crystal; space group; case; method; remark; a_iso(⁹¹Zr) [MHz]
ordered Hf0.5Zr0.5O2; Pc; Va_Zr–Va_O center, polar orthorhombic phase, Hf and Zr in alternate (001) planes, charge -3, spin 1/2, on the O site with 1 Hf and 2 Zr at a mean 2.11 Å, about C1 symmetry, nucleus: Zr with 6 O at 2.00 to 2.28 Å, with the most spin; r²SCAN on HSE06 geometries; "the isotropic part is numerically unsure by about 3 MHz; the isotropic part lacks core polarization; in a test radical the isotropic part was over 25% off the all-electron value"; -75.2